Zr2TiNi3PdAs4 (space group Pm)
functional: r²SCAN
average Zr Bader charge: 1.66 e
average Ti Bader charge: 1.42 e
average Ni Bader charge: -0.18 e
average Pd Bader charge: -0.56 e
average As Bader charge: -0.91 e

InNi3As (space group Pmmn)
functional: r²SCAN
average Ni Bader charge: -0.09 e
average In Bader charge: 0.49 e
average As Bader charge: -0.22 e

CoEuAs2 (space group Cmcm)
functional: r²SCAN
average Eu Bader charge: 1.40 e
average Co Bader charge: -0.04 e
average As Bader charge: -0.68 e

LiSr6Ru2O12 (space group C2/m)
functional: r²SCAN
average Li Bader charge: 0.90 e
average Sr Bader charge: 1.60 e
average Ru Bader charge: 2.11 e
average O Bader charge: -1.23 e

Ce2NaRb3Te6 (space group C2/m)
functional: r2SCAN+rVV10
average Rb Bader charge: 0.78 e
average Na Bader charge: 0.85 e
average Ce Bader charge: 1.72 e
average Te Bader charge: -1.10 e

PuCe2Na3S6 (space group C2/m)
functional: r²SCAN
average Na Bader charge: 0.87 e
average Ce Bader charge: 1.87 e
average Pu Bader charge: 1.83 e
average S Bader charge: -1.36 e

Tl2H2Te (space group R-3m)
functional: r2SCAN+rVV10
average Tl Bader charge: 0.42 e
average H Bader charge: -0.02 e
average Te Bader charge: -0.79 e

SnPt2BaSb (space group P2_1/m)
functional: r²SCAN
average Ba Bader charge: 1.32 e
average Pt Bader charge: -1.08 e
average Sn Bader charge: 0.57 e
average Sb Bader charge: 0.27 e

Ba2PdGe (space group Amm2)
functional: r²SCAN
average Ba Bader charge: 1.14 e
average Pd Bader charge: -1.15 e
average Ge Bader charge: -1.14 e

Pd5CaGe2 (space group Immm)
functional: r²SCAN
average Ca Bader charge: 1.45 e
average Pd Bader charge: -0.39 e
average Ge Bader charge: 0.26 e

ScYS3 (space group Pnma)
functional: r²SCAN
average Y Bader charge: 2.06 e
average Sc Bader charge: 1.88 e
average S Bader charge: -1.31 e

C20H28Ag2N4O10S2 (space group P-1)
functional: r2SCAN+rVV10
average Ag Bader charge: 0.61 e
average C Bader charge: 0.07 e
average O Bader charge: -0.85 e
average N Bader charge: -0.22 e
average H Bader charge: 0.24 e
average S Bader charge: 0.01 e

Pd2DyGe2 (space group I4/mmm)
functional: r²SCAN
average Dy Bader charge: 1.69 e
average Pd Bader charge: -0.61 e
average Ge Bader charge: -0.23 e

Cu2U3O8(CO3)2(OH)2·4H2O (space group P-1)
functional: r2SCAN+U+rVV10
average Cu Bader charge: 1.32 e
average U Bader charge: 3.07 e
average H Bader charge: 0.64 e
average C Bader charge: 2.41 e
average O Bader charge: -1.15 e

Rh2RuFe (space group I4/mmm)
functional: r²SCAN
average Fe Bader charge: 0.68 e
average Ru Bader charge: -0.03 e
average Rh Bader charge: -0.32 e

NiRb2HCl6 (space group C2/m)
functional: r2SCAN+U+rVV10
average Rb Bader charge: 0.87 e
average Ni Bader charge: 1.16 e
average H Bader charge: 0.42 e
average Cl Bader charge: -0.56 e

Nb2CeRb2O7 (space group Cmcm)
functional: r2SCAN+U
average Rb Bader charge: 0.85 e
average Ce Bader charge: 2.14 e
average Nb Bader charge: 2.66 e
average O Bader charge: -1.31 e

Sc6As2Te3S (space group C2/m)
functional: r²SCAN
average Sc Bader charge: 1.59 e
average As Bader charge: -1.90 e
average Te Bader charge: -1.33 e
average S Bader charge: -1.76 e

Ca5MnO6 (space group C2/m)
functional: r2SCAN+U
average Ca Bader charge: 1.52 e
average Mn Bader charge: 1.44 e
average O Bader charge: -1.51 e

NaPdNp2Se4 (space group Cmcm)
functional: r²SCAN
average Na Bader charge: 0.89 e
average Pd Bader charge: -0.17 e
average Np Bader charge: 1.78 e
average Se Bader charge: -1.07 e

Rh6MoNb (space group P4/mmm)
functional: r²SCAN
average Nb Bader charge: 1.49 e
average Mo Bader charge: 1.04 e
average Rh Bader charge: -0.42 e

InNi15Mn4 (space group P4/mmm)
functional: r²SCAN
average Mn Bader charge: 0.68 e
average Ni Bader charge: -0.22 e
average In Bader charge: 0.53 e

LaCa2 (space group Cm)
functional: r²SCAN
average Ca Bader charge: 0.78 e
average La Bader charge: -1.20 e

NiZnF6 (space group R-3)
functional: r2SCAN+U
average Zn Bader charge: 1.61 e
average Ni Bader charge: 1.90 e
average F Bader charge: -0.59 e